HSE06 (partly with r2SCAN force constants) + T-matrix and Boltzmann transport run on ZB GaAs, titanium at an interstitial site (Ti_i), charge +1, 3 unpaired electrons, no free-carrier scattering, 1e20 defects/cm³ (remark: the same calculation in r2SCAN missed its lab check on dopants that give free carriers; the defect's scattering is probably a little low; leaves out scattering by the defect's spin or reorientation) finished: avg. phonon-defect relaxation rate 1/τ_def (f = 0.5 THz) = 0.017 ns⁻¹, avg. phonon-defect relaxation rate 1/τ_def (f = 1 THz) = 0.34 ns⁻¹, avg. phonon-defect relaxation rate 1/τ_def (f = 1.5 THz) = 2.9 ns⁻¹, avg. phonon-defect relaxation rate 1/τ_def (f = 2 THz) = 35 ns⁻¹, avg. phonon-defect relaxation rate 1/τ_def (f = 3 THz) = 83 ns⁻¹, avg. phonon-defect relaxation rate 1/τ_def (f = 4 THz) = 51 ns⁻¹
PBEsol (partly with r2SCAN force constants) + T-matrix and Boltzmann transport run on ZnTe [F-43m], Si on Te's site, charge -2, no free-carrier scattering, 1e20 defects/cm³ (remark: the same calculation in r2SCAN missed its lab check on dopants that give free carriers; the defect's scattering is probably a little low; the change in the bonds probably reaches beyond the atoms calculated) finished: avg. phonon-defect relaxation rate 1/τ_def (f = 0.5 THz) = 0.081 ns⁻¹, avg. phonon-defect relaxation rate 1/τ_def (f = 1 THz) = 2.1 ns⁻¹, avg. phonon-defect relaxation rate 1/τ_def (f = 1.5 THz) = 47 ns⁻¹, avg. phonon-defect relaxation rate 1/τ_def (f = 2 THz) = 38 ns⁻¹
r2SCAN + T-matrix and Boltzmann transport run on ZnInGaO4 [R3m], Ir on In's site, ordered model, neutral, 1e20 defects/cm³ (remark: this method missed its lab check; the real, disordered material conducts heat much less well) finished: avg. phonon-defect relaxation rate 1/τ_def (f = 0.5 THz) = 0.010 ns⁻¹, avg. phonon-defect relaxation rate 1/τ_def (f = 1 THz) = 0.15 ns⁻¹, avg. phonon-defect relaxation rate 1/τ_def (f = 1.5 THz) = 0.61 ns⁻¹, avg. phonon-defect relaxation rate 1/τ_def (f = 2 THz) = 1.3 ns⁻¹, avg. phonon-defect relaxation rate 1/τ_def (f = 3 THz) = 29 ns⁻¹, avg. phonon-defect relaxation rate 1/τ_def (f = 4 THz) = 20 ns⁻¹
PBEsol (partly with r2SCAN force constants) + T-matrix and Boltzmann transport run on corundum (Al2O3), iron at an interstitial site (Fe_i), neutral, 2 unpaired electrons, 1e20 defects/cm³ (remark: the same calculation in r2SCAN missed its lab check; leaves out scattering by the defect's spin or reorientation) finished: avg. phonon-defect relaxation rate 1/τ_def (f = 2 THz) = 6.7 ns⁻¹, avg. phonon-defect relaxation rate 1/τ_def (f = 3 THz) = 300 ns⁻¹, avg. phonon-defect relaxation rate 1/τ_def (f = 4 THz) = 170 ns⁻¹, avg. phonon-defect relaxation rate 1/τ_def (f = 6 THz) = 200 ns⁻¹, avg. phonon-defect relaxation rate 1/τ_def (f = 8 THz) = 160 ns⁻¹, avg. phonon-defect relaxation rate 1/τ_def (f = 12 THz) = 160 ns⁻¹
PBEsol (partly with r2SCAN force constants) + T-matrix and Boltzmann transport run on wurtzite ZnO, platinum substituting for zinc (Pt_Zn), neutral, 2 unpaired electrons, Pt relaxed off the site, 1e20 defects/cm³ (remark: the same calculation in r2SCAN missed its lab check; leaves out scattering by the defect's spin or reorientation; the longest shear waves are probably too slow; sensitive to a small gap between the defect's levels) finished: avg. phonon-defect relaxation rate 1/τ_def (f = 0.5 THz) = 0.62 ns⁻¹, avg. phonon-defect relaxation rate 1/τ_def (f = 1 THz) = 180 ns⁻¹
r2SCAN + T-matrix and Boltzmann transport run on cubic AlSb [F-43m], germanium substituting for aluminum (Ge_Al), charge -1, Ge relaxed off the site, like an interstitial beside a vacancy, no free-carrier scattering, 1e20 defects/cm³ (remark: this method missed its lab check on dopants that give free carriers; the defect's scattering is probably a little low) finished: avg. phonon-defect relaxation rate 1/τ_def (f = 0.5 THz) = 0.16 ns⁻¹, avg. phonon-defect relaxation rate 1/τ_def (f = 1 THz) = 5.2 ns⁻¹, avg. phonon-defect relaxation rate 1/τ_def (f = 1.5 THz) = 110 ns⁻¹, avg. phonon-defect relaxation rate 1/τ_def (f = 2 THz) = 93 ns⁻¹, avg. phonon-defect relaxation rate 1/τ_def (f = 3 THz) = 71 ns⁻¹
HSE06 (partly with r2SCAN force constants) + T-matrix and Boltzmann transport run on zinc-blende ZnSe, carbon substituting for zinc (C_Zn), neutral, 1e20 defects/cm³ (remark: the same calculation in r2SCAN missed its lab check; from a small supercell, whose images affect the defect strongly) finished: avg. phonon-defect relaxation rate 1/τ_def (f = 0.5 THz) = 1.4 ns⁻¹, avg. phonon-defect relaxation rate 1/τ_def (f = 1 THz) = 79 ns⁻¹, avg. phonon-defect relaxation rate 1/τ_def (f = 1.5 THz) = 110 ns⁻¹, avg. phonon-defect relaxation rate 1/τ_def (f = 2 THz) = 46 ns⁻¹, avg. phonon-defect relaxation rate 1/τ_def (f = 3 THz) = 55 ns⁻¹
r2SCAN + T-matrix and Boltzmann transport run on beta-Si3N4, arsenic substituting for nitrogen (As_N), 6h N site, charge -2, As relaxed off the site, no free-carrier scattering, 1e20 defects/cm³ (remark: this method missed its lab check on dopants that give free carriers; the defect's scattering is probably a little low; this method makes the pure crystal's conductivity far too high) finished: avg. phonon-defect relaxation rate 1/τ_def (f = 2 THz) = 2.3 ns⁻¹, avg. phonon-defect relaxation rate 1/τ_def (f = 3 THz) = 130 ns⁻¹, avg. phonon-defect relaxation rate 1/τ_def (f = 4 THz) = 98 ns⁻¹, avg. phonon-defect relaxation rate 1/τ_def (f = 6 THz) = 210 ns⁻¹, avg. phonon-defect relaxation rate 1/τ_def (f = 8 THz) = 210 ns⁻¹, avg. phonon-defect relaxation rate 1/τ_def (f = 12 THz) = 220 ns⁻¹